Calculated properties

Co2Se2ICl (Pmm2)
functional: r²SCAN+rVV10
mean Co Bader volume: 10.4 Å^3
mean Se Bader volume: 21.6 Å^3
mean I Bader volume: 37.7 Å^3
mean Cl Bader volume: 26.9 Å^3

SnGa<sub>2</sub>Zn (Cmcm)
functional: DFT-r2SCAN
imaginary part of the interband dielectric function at 0.5 eV: 180
imaginary part of the interband dielectric function at 0.75 eV: 131
imaginary part of the interband dielectric function at 1 eV: 117
imaginary part of the interband dielectric function at 1.25 eV: 88
imaginary part of the interband dielectric function at 1.5 eV: 70
imaginary part of the interband dielectric function at 2 eV: 36

RuP<sub>3</sub> (P-1)
functional: DFT-r2SCAN
VB1–VB2 splitting: 0.18 eV

Y3NiAu (C2/m)
functional: DFT-r2SCAN
DOS at E<sub>F</sub> with SOC: 0.94 per eV per atom

SnNi<sub>5</sub>Te<sub>2</sub> (I4/mmm)
functional: r²SCAN+rVV10
mean atomic volume: 16.8 Å³/atom

Ba<sub>2</sub>Te<sub>3</sub>O<sub>10</sub> (C2/m)
functional: DFT-r2SCAN
n-type DOS effective mass: 1.4 m_0
300 K effective density of conduction-band states N<sub>C</sub>: 4.2e+19 cm⁻³
gap to the next-higher conduction band: 0.88 eV
hole effective mass m<sub>h</sub>*: 0.94 m_0
m*<sub>DOS</sub>,h: 1.5 m_0
effective density of states in the valence band at 300 K: 4.7e+19 cm⁻³

TaSe<sub>2</sub> (P-1)
functional: DFT-HSE06
magnitude of the largest Ta magnetic moment within atomic spheres: 0.17 Bohr magnetons

Fe2As3P (Pm)
functional: DFT-HSE06
calculated direct gap E<sub>g</sub>^dir: 1.79 eV
bandgap calculated with spin–orbit coupling (SOC): 1.23 eV

ordered Sr<sub>0.5</sub>Ca<sub>0.5</sub>Se (R-3m)
functional: DFT-HSE06
calculated band-gap energy: 2.99 eV

GaCo<sub>2</sub>La (R-3m)
functional: DFT-r2SCAN
resistivity–mean free path product along the worst axis: 27.0 ×10⁻¹⁶ Ω m²

Pt<sub>5</sub>Sr<sub>2</sub>B<sub>4</sub> (C2/m)
functional: DFT-r2SCAN
ħω_p (intraband, unscreened): 3.33 eV
minimum unscreened plasma energy over polarizations: 2.09 eV
energy of the lowest plasmon mode: 14.18 eV
solar absorptivity of the opaque material: 47 %
daylight transmittance of a 10 nm film: 29 %
spectral width of the hyperbolic regime: 0.17 eV

GaRhLa<sub>3</sub> (C2/m)
functional: DFT-r2SCAN
ħω_p (intraband, unscreened): 2.59 eV
minimum unscreened plasma energy over polarizations: 2.44 eV
energy of the lowest plasmon mode: 10.70 eV
plasmonic FOM (−Re ε/Im ε) at 633 nm: 0.12
solar absorptivity of the opaque material: 41 %
daylight transmittance of a 10 nm film: 23 %